DFT results

Formula, Symmetry, Functional, Result
Mg₂Cu₃Si, #166, r²SCAN, shear elastic modulus 73.4 GPa; Young's modulus (Y) 181 GPa; Poisson ratio 0.23; mass density 5.30 g/cc; bulk modulus (K) 111 GPa; universal anisotropy 0.15
AcUZrO₆, #163, r²SCAN+U shifted to the HSE06 gap, n(E ⊥ c) at 589 nm 2.05; refractive index nc at 589 nm 1.91
In6MoO12, R-3, r²SCAN, theoretical hydrostatic deformation potential of the lowest direct gap (dE/d ln V) -3.12 eV; bulk modulus (K) 172 GPa
PtGeS₄, #10, r²SCAN+rVV10, second-order elastic constant C11 201 GPa; second-order elastic constant C12 46.5 GPa; second-order elastic constant C13 16.9 GPa; second-order elastic constant C22 182 GPa; second-order elastic constant C23 18.4 GPa; second-order elastic constant C33 29.0 GPa
La₃NSe₂, #15, r²SCAN+rVV10, ε2 at 3 eV excluding the intraband (Drude) term 3.4; ε2 at 5 eV excluding the intraband (Drude) term 8.1
Ba3Te2Se, P-3m1, HSE, theoretical band gap Eg 2.34 eV
C₈H₁₂Ag₂N₄O₆S, #15, r²SCAN+rVV10, mean atomic volume 9.7 Å3/atom
FrIF₂, #166, r²SCAN, average Fr Bader charge 0.94 e; average I Bader charge 0.54 e; average F Bader charge -0.74 e